Calculated properties

Within PBEsol, Ga3SbN2 (#36) (remark: without LO-TO splitting) is found to have a top zone-centre optical mode of 578 cm-1.
Within PET-OMAD-S+D3(BJ) (machine-learned potential), K2CaTe2 (#72) is found to have a lowest optical-branch frequency at the BZ center (negative for an imaginary mode) of 36.80 cm-1.
K2Rb2SSe (#99) was studied in PBEsol, where its optical transition energy (median) equals 5.169 eV.
PbSbO2Br (#11) was studied in PBEsol, where its mean atomic volume equals 22 Å³ per atom.